First-principles data

ordered BeTe0.75Se0.25 [#121] by hybrid DFT (HSE06) -> calculated band gap 2.7 eV